According to r²SCAN+rVV10, InTl2RbCl4 (space group P2/m, No. 10) has a centroid of the occupied In 5s PDOS (E_VBM = 0) of -2.48 eV, an In 5p electron count per atom (filled states) of 0.8, a Cl 3p electron count per atom (filled states) of 5.5 and a centroid of the occupied Cl 3p PDOS (E_VBM = 0) of -2.75 eV.

According to r²SCAN+U+rVV10, CrTl2LiBr6 (space group P21/c, No. 14) has a centroid of the occupied Br 4p PDOS (E_VBM = 0) of -1.91 eV.

At the DFT (r2SCAN) level, TiCoCe2S5 (space group Cmc21, No. 36) shows a centroid of the occupied Ti 3d PDOS (E_VBM = 0) of -2.66 eV, a S 3p electron count per atom (filled states) of 4.7 and a centroid of the occupied S 3p PDOS (E_VBM = 0) of -4.01 eV.

At the r²SCAN+rVV10 level, VTa2Se2S4 (space group Cm, No. 8) shows a centroid of the occupied S 3p PDOS (E_VBM = 0) of -3.03 eV.

According to r²SCAN+rVV10, Tl5Nb2S4Br9 (space group Immm) has a centroid of the occupied Br 4p PDOS (E_VBM = 0) of -2.48 eV.

According to r²SCAN+rVV10, USc2K3Te6 (space group C2/m, No. 12) has a centroid of the occupied U 5f PDOS (E_VBM = 0) of -0.14 eV, a Te 5s electron count per atom (filled states) of 1.7, a centroid of the occupied Te 5s PDOS (E_VBM = 0) of -11.24 eV, a Te 5p electron count per atom (filled states) of 4.8 and a centroid of the occupied Te 5p PDOS (E_VBM = 0) of -2.84 eV.

According to r²SCAN+rVV10, SnBiAgS3 (space group P21/m, No. 11) has a centroid of the occupied Sn 5s PDOS (E_VBM = 0) of -5.48 eV, a Sn 5p electron count per atom (filled states) of 1.6, a S 3p electron count per atom (filled states) of 4.7 and a centroid of the occupied S 3p PDOS (E_VBM = 0) of -2.74 eV.

According to r²SCAN+rVV10, La2BaS4 (space group Pnma, No. 62) has a centroid of the occupied S 3p PDOS (E_VBM = 0) of -1.42 eV.

At the r²SCAN+U+rVV10 level, Li2MnSnBr6 (space group R3) shows a centroid of the occupied Br 4p PDOS (E_VBM = 0) of -2.44 eV.

According to r²SCAN+rVV10, TiTlLiTe3 (space group P21/m, No. 11) has a centroid of the occupied Te 5s PDOS (E_VBM = 0) of -11.03 eV, a Te 5p electron count per atom (filled states) of 4.6 and a centroid of the occupied Te 5p PDOS (E_VBM = 0) of -2.54 eV.

At the r²SCAN+U+rVV10 level, VCuTl2Cl6 (space group P-3m1, No. 164) shows a centroid of the occupied V 3d PDOS (E_VBM = 0) of -2.81 eV, a Cl 3p electron count per atom (filled states) of 5.5 and a centroid of the occupied Cl 3p PDOS (E_VBM = 0) of -3.70 eV.

At the r²SCAN+rVV10 level, NbCsSBr4 (space group C2, No. 5) shows a centroid of the occupied Br 4p PDOS (E_VBM = 0) of -1.60 eV.